MACE-MPA-0 (machine-learned potential) run on Ga2AlB2As5 [#1] finished: polycrystalline shear modulus in the Voigt-Reuss-Hill approximation = 36.22 GPa, modulus of elasticity (Hill average) = 93.04 GPa, highest Γ-point phonon frequency of the simulation cell = 428.3 cm-1, relative energy taking the Cm atomic ordering with 42% unlike-species pairs as zero = -2.452 meV per atom, polycrystalline Poisson's ratio ν (Hill average) = 0.284, Vickers hardness predicted by an empirical model = 5.469 GPa